Simulation summary

RhTe6Cl3 [R-3c] by r2SCAN+D4 → splitting between the spin-up and spin-down valence band maxima 0.00 eV